First-principles data

* ZrIr6Ga5 (space group Cmmm): r2SCAN field gradient Vzz (Zr) -2.90 ×10²¹ V/m², field gradient's asymmetry (Zr) 0.56, quadrupole coupling size (Zr) 12.4 MHz, highest NQR line (Zr) 3.52 MHz
* Sr3SmRhO6 (space group R-3c): r2SCAN field gradient Vzz (Sr) 4.60 ×10²¹ V/m², field gradient's asymmetry (Sr) 0.93, quadrupole coupling size (Sr) 33.9 MHz, highest NQR line (Sr) 5.24 MHz, field gradient Vzz (Rh) 3.16 ×10²¹ V/m², field gradient's asymmetry (Rh) 0.00
* YMgNi (space group C2/m): r2SCAN field gradient Vzz (Y) 3.43 ×10²¹ V/m², field gradient's asymmetry (Y) 0.53, field gradient Vzz (Mg) -0.83 ×10²¹ V/m², field gradient's asymmetry (Mg) 0.77, quadrupole coupling size (Mg) 4.02 MHz, highest NQR line (Mg) 1.10 MHz
* SrAgGa (space group C2/m): r2SCAN field gradient Vzz (Ga) 4.52 ×10²¹ V/m², field gradient's asymmetry (Ga) 0.74, quadrupole coupling size (Ga) 18.7 MHz, highest NQR line (Ga) 10.2 MHz
* YSc2ZrN4 (space group P2/m): r2SCAN field gradient Vzz (Y) -1.48 ×10²¹ V/m², field gradient's asymmetry (Y) 0.52, field gradient Vzz (Zr) -1.81 ×10²¹ V/m², field gradient's asymmetry (Zr) 0.12, quadrupole coupling size (Zr) 7.72 MHz, highest NQR line (Zr) 2.31 MHz
* Ti5Ta2Rh (space group Fmm2): r2SCAN field gradient Vzz (Ta) 14.7 ×10²¹ V/m², field gradient's asymmetry (Ta) 0.60, quadrupole coupling size (Ta) 1128 MHz, highest NQR line (Ta) 233 MHz, field gradient Vzz (Rh) -1.76 ×10²¹ V/m², field gradient's asymmetry (Rh) 0.41
* NdIr3B2 (space group P6/mmm): r2SCAN field gradient Vzz (B) -0.25 ×10²¹ V/m², field gradient's asymmetry (B) 0.00, quadrupole coupling size (B) 0.243 MHz, highest NQR line (B) 0.122 MHz
* Y2MgRh2 (space group Immm): r2SCAN field gradient Vzz (Rh) -11.5 ×10²¹ V/m², field gradient's asymmetry (Rh) 0.48
* Fe3GaC (space group R-3m): r2SCAN field gradient Vzz (C) -0.05 ×10²¹ V/m², field gradient's asymmetry (C) 0.00
* YCuZn6 (space group R-3m): r2SCAN field gradient Vzz (Cu) 0.27 ×10²¹ V/m², field gradient's asymmetry (Cu) 0.00, quadrupole coupling size (Cu) 1.43 MHz, highest NQR line (Cu) 0.716 MHz
* VCo6Ga5 (space group Cmmm): r2SCAN field gradient Vzz (V) 0.67 ×10²¹ V/m², field gradient's asymmetry (V) 0.40, quadrupole coupling size (V) 0.848 MHz, highest NQR line (V) 0.179 MHz
* TlVO3 (space group Pbcm): r2SCAN field gradient Vzz (Tl) -7.68 ×10²¹ V/m², field gradient's asymmetry (Tl) 0.84, field gradient Vzz (V) -3.56 ×10²¹ V/m², field gradient's asymmetry (V) 0.94, quadrupole coupling size (V) 4.47 MHz, highest NQR line (V) 0.867 MHz